Calculated properties

Formula; Method; Result
cubic LaRu₂(111) covered by rhombohedral PdCoO₂(0001); r²SCAN+rVV10; "work of interfacial separation 4.46 J m-2; shortest film–substrate distance 2.05 angstrom; contact potential difference Φ(PdCoO₂) − Φ(LaRu₂) 5.13 eV"
rhombohedral RbLaO₂(10-14) covered by orthorhombic perovskite NaMgF₃(101); r²SCAN+rVV10; "work of interfacial separation 1.59 J m-2; shortest film–substrate distance 2.05 angstrom; potential step due to the interface dipole 1.79 eV"
rhombohedral SrNiF₆(10-10) covered by cubic Ar(111); r²SCAN+rVV10; "work of interfacial separation 0.118 J m-2; shortest film–substrate distance 3.23 angstrom; potential step due to the interface dipole -0.0291 eV"
orthorhombic GeAsSe(001) covered by cubic RbCaF₃(100); r²SCAN+rVV10; "work of interfacial separation 0.278 J m-2; shortest film–substrate distance 2.99 angstrom; potential step due to the interface dipole -0.407 eV"